According to PBE+D3, Hg3CdMg2Te6 (space group C2) has an energy of formation of -0.41 eV/atom.
At the LDA level, ZnHg3Mg2Te6 (space group Cm) shows an energy of formation of -0.40 eV/atom.
At the PBEsol level, Cd3HgTe4 (space group Cm) shows an energy of formation of -0.30 eV/atom.
According to PBE, TiGeSb (space group P4/nmm) (remark: doubtful: it includes the strain energy of another functional's geometry) has an energy of formation of -0.39 eV/atom.
At the r2SCAN level, Rh2Th (space group P63/mmc) shows an energy of formation of -0.84 eV/atom.
At the PET-OMat-S (machine-learned potential) level, SnSi3C4 (space group P3m1) shows an energy of formation of 0.13 eV/atom.
At the PBEsol level, Bi2SrBa3 (space group Immm) shows an energy of formation of -0.90 eV/atom.
At the PET-OMat-S (machine-learned potential) level, Zn3Cd2S3Se2 (space group R3m) shows an energy of formation of -0.69 eV/atom.